First-principles data

We ran r2SCAN meta-GGA on NiHf$_{6}$Si$_{2}$ in P$\bar{6}$2m and found that its width of the photon-energy range with hyperbolic dispersion is 0.00 eV and its ⟨ε$_{2}$^inter⟩ (800–2500 nm) is 31.
When Ni$_{2}$Zr$_{2}$As$_{3}$ in C2/m is calculated with r2SCAN meta-GGA, the DOS at E$_{F}$ is 0.45 per eV per atom.
When the 119Sn Mössbauer spectrum of SnHgLi$_{6}$ in R$\bar{3}$m is calculated with r2SCAN meta-GGA, the Sn isomer shift δ (vs. CaSnO$_{3}$ or SnO$_{2}$) is 1.85 mm/s, the QS(Sn) is -0.49 mm/s, the V$_{zz}$ at the Sn nucleus is 5.94 ×10²¹ V/m² and the EFG asymmetry (Sn) is 0.00.
When PdRuPuU in F$\bar{4}$3m is calculated with r2SCAN meta-GGA, the Fermi-level density of states g(E$_{F}$) in the presence of SOC is 0.57 per eV per atom.
We ran r2SCAN meta-GGA on K2Pd3Ag in R-3m and found that its ε$_{2}$ at 0.5 eV excluding the intraband (Drude) term is 12, its ε$_{2}$ at 0.75 eV excluding the intraband (Drude) term is 8.1, its ε$_{2}$ at 1 eV excluding the intraband (Drude) term is 9.0, its ε$_{2}$ at 1.25 eV excluding the intraband (Drude) term is 14, its ε$_{2}$ at 1.5 eV excluding the intraband (Drude) term is 20 and its ε$_{2}$ at 2 eV excluding the intraband (Drude) term is 15.
We ran r2SCAN meta-GGA on In$_{2}$Ba$_{6}$P in P2$_{1}$/c and found that its Ba 5d projected DOS at the Fermi level (states/eV per Ba atom) is 0.29, its In 5s projected DOS at the Fermi level (states/eV per In atom) is 0.008, its In 5p projected DOS at the Fermi level (states/eV per In atom) is 0.46 and its P 3p projected DOS at the Fermi level (states/eV per P atom) is 0.049.
When BaSrAuAs in F-43m is calculated with r2SCAN+rVV10 shifted to the HSE06 gap, the n$_{∞}$ is 4.03, the ion-clamped dielectric constant is 16.2, the refractive index at a wavelength of 589 nm is 2.96, the direct-transition absorption onset at α = 1 × 10⁴ cm⁻¹ is 1.25 eV, the calculated optical absorption onset relative to E$_{g}$ is 0.40 eV and the direct-transition absorption onset at α = 10 × 10⁴ cm⁻¹ is 1.28 eV.
We ran r2SCAN+rVV10 on KS$_{2}$F$_{9}$ in P$\bar{1}$ and found that its E$_{form}$ is -1.99 eV/atom.